Calculated properties

- GeC (P6_3/mmc, no. 194): HSE06@PBE computed lowest direct bandgap 1.861 eV
- TaMo3Se8 (Imm2, no. 44), +0.5% biaxial strain in the (010) plane: PBE+D3(BJ) length of lattice vector a 3.335 angstrom, unit-cell edge length b 25.15 angstrom, cell parameter along the c axis 5.780 angstrom, crystallographic density Dx 7.538 g cm⁻³, average nearest-neighbor distance ⟨dNN⟩ 2.543 angstrom, min. Ta–1NN distance 2.568 angstrom
- AlW2Mo3 (Pm, no. 6), +2% biaxial strain in the (100) plane: DFT (PBEsol) average DOS within approximately ±0.2 eV of the Fermi level 0.576 states/eV per atom, energy relative to the unstrained structure 16.79 meV atom⁻¹, mean in-plane stress σ∥ (positive = tensile) 8.693 GPa
- K3NaLi4S4 (P-43m, no. 215): DFT (PBE) crystallographic density Dx 1.655 g cm⁻³, average nearest-neighbor distance ⟨dNN⟩ 2.843 angstrom, length of lattice vector a 6.675 angstrom, mean bond length between the K site and its 4 nearest neighbours 2.943 angstrom